DFT results

[DFT (r2SCAN)] orthorhombic dimolybdenum carbide (space group Pbcn), Cd_{Mo} center: partial charge on cadmium from Bader analysis = 0.44 e, atomic magnetic moment of cadmium = 0 Bohr magnetons, V_rel = 4.4 Å3, shortest Cd-C interatomic distance = 2.26 Å, shortest Cd-Mo interatomic distance = 2.83 Å
[DFT (r2SCAN)] orthorhombic titanium disilicide (space group Cmcm), cadmium diffusion by exchange with a vacancy, replacing silicon, paired with a silicon vacancy, with a < c < b: q_Bader(Cd) at the transition state = -0.16 e, local magnetic moment on Cd in the transition state = 0 Bohr magnetons, relaxation volume ΔV_rel at the transition state = 3.5 Å3, closest Cd-Si contact in the saddle-point configuration = 2.56 Å, closest Cd-Ti contact in the saddle-point configuration = 2.75 Å
[DFT (r2SCAN)] Ni2Si (space group Pnma), Cd migration by the vacancy mechanism, on Ni's site, paired with a vacancy of Ni, axes b < a < c: Bader charge of Cd in the lowest-energy configuration = 0.36 e, Cd magnetic moment in the lowest-energy configuration = 0 Bohr magnetons, defect-induced volume change upon relaxation, lowest-energy state = 5.2 Å3, minimum Cd-Ni distance in the ground state = 2.58 Å, minimum Cd-Si distance in the ground state = 2.59 Å
[DFT (r2SCAN)] cubic ruthenium monosilicide (space group Pm-3m), cadmium diffusion by exchange with a vacancy, occupying the Si lattice site, associated with a missing Si atom: q_Bader(Cd) at the transition state = 0.41 e, local magnetic moment on Cd in the transition state = 0 Bohr magnetons, relaxation volume ΔV_rel at the transition state = 7.6 Å3, closest Cd-Ru contact in the saddle-point configuration = 2.41 Å
[DFT (r2SCAN)] orthorhombic iridium monosilicide (space group Pnma), Cd_{Ir} center: partial charge on cadmium from Bader analysis = 0.38 e, atomic magnetic moment of cadmium = 0 Bohr magnetons, V_rel = 7.6 Å3, shortest Cd-Si interatomic distance = 2.58 Å, shortest Cd-Ir interatomic distance = 2.76 Å
[DFT (r2SCAN)] hexagonal tantalum nitride (space group P-62m), Cd_{N} center: partial charge on cadmium from Bader analysis = -0.77 e, atomic magnetic moment of cadmium = 0.01 Bohr magnetons, V_rel = 18.1 Å3, shortest Cd-Ta interatomic distance = 2.36 Å, shortest Cd-N interatomic distance = 2.81 Å
[DFT (r2SCAN)] cubic tungsten (space group Pm-3n), cadmium diffusion by exchange with a vacancy, occupying the W lattice site, associated with a missing W atom: q_Bader(Cd) at the transition state = -0.17 e, local magnetic moment on Cd in the transition state = 0 Bohr magnetons, relaxation volume ΔV_rel at the transition state = -2.2 Å3, closest Cd-W contact in the saddle-point configuration = 2.62 Å
[DFT (r2SCAN)] zinc-blende cadmium telluride, Te_{Cd} center, charge 0, atom: Cd with 4 Te at 2.76 to 2.88 Å, 4.6 Å from the defect: net Bader charge on Cd in the ground state = 0.58 e, Bader charge difference Δq of Cd (defective minus pristine crystal) = -0.02 e
[DFT (r2SCAN)] cubic OsAl (space group Pm-3m), Cd_{Os} center: partial charge on cadmium from Bader analysis = -0.43 e, atomic magnetic moment of cadmium = 0 Bohr magnetons, V_rel = 6.1 Å3, shortest Cd-Al interatomic distance = 2.73 Å, shortest Cd-Os interatomic distance = 2.98 Å
[DFT (r2SCAN)] cubic rhodium aluminide (space group Pm-3m), cadmium diffusion by exchange with a vacancy, occupying the Rh lattice site, associated with a missing Rh atom: Bader charge of Cd in the lowest-energy configuration = -0.50 e, Cd magnetic moment in the lowest-energy configuration = 0 Bohr magnetons, defect-induced volume change upon relaxation, lowest-energy state = 3.7 Å3, minimum Cd-Al distance in the ground state = 2.68 Å, minimum Cd-Rh distance in the ground state = 2.94 Å